- Ti4Rh5Al(1 0 1) surface (P4/mmm), 11.5 Å film: HSE06 (remark: doubtful: it includes the strain energy of another functional's geometry) surface energy σ 2.25 J/m²
- RhIr2Te6(1 1 0) surface (C2/m), 7.9 Å film: PBEsol surface energy σ 1.16 J/m²
- Mo(0 0 1) surface (Pm-3n), 5.6 Å film: r2SCAN surface energy σ 3.14 J/m²; vs experiment: Mo (Im-3m): mean surface energy = 2.6 J/m²
- Pd2Ag5 (C2/c), (001) surface, 11.0 Å film: r2SCAN surface energy σ 1.32 J/m²
- LaRhPdP2(1 0 0) surface (P4/nmm), 6.3 Å film: r²SCAN+SOC surface energy σ 1.26 J/m²
- SmTl(1 1 0) surface (Pm-3m), 8.2 Å film: PBEsol surface energy σ 0.70 J/m²
- Al5P3Sb2(1 0 0) surface (Imm2), 4.1 Å film: HSE06 surface energy σ 0.60 J/m²
- filled beta-Mn-type Mo3Pt2N(0 0 1) surface, 8.5 Å film: r²SCAN+SOC (remark: doubtful: it includes the strain energy of another functional's geometry) surface energy σ 2.84 J/m²
- VCo2NiSi5(1 0 0) surface (Imm2), 7.5 Å film: LDA (remark: doubtful: it includes the strain energy of another functional's geometry) surface energy σ 2.28 J/m²
- Mg4Y5Zn (P4/mmm), (101) surface, 10.8 Å film: HSE06 (remark: doubtful: it includes the strain energy of another functional's geometry) surface energy σ 1.10 J/m²
- CuBO2(1 1 0) surface (I-42d), 9.1 Å film: HSE06 surface energy σ 0.40 J/m²
- CaIrO3(1 1 0) surface (Cmcm), 6.0 Å film: BLYP (remark: doubtful: it includes the strain energy of another functional's geometry) surface energy σ 1.26 J/m²
- TiRuIrAl(1 1 0) surface (F-43m), 6.4 Å film: PBEsol surface energy σ 2.80 J/m²
- Mg2ScSn3 (Cmmm), (010) surface, 7.1 Å film: r2SCAN surface energy σ 0.44 J/m²
- ScTiN(1 0 0) surface (Pnma), 8.0 Å film: MS-PBEl (remark: doubtful: it includes the strain energy of another functional's geometry) surface energy σ 1.69 J/m²
- SrYAuSe3 (P21/m), (010) surface, 10.2 Å film: PET-OMat-S (machine-learned potential) surface energy σ 0.52 J/m²